1. PdNb₂Se₆ in #12, As_Se (site 2 of 3), 1-in-30 replacement: HSE06+D3(BJ) density of states within about 0.4 eV of the Fermi energy 0.150 states/eV per atom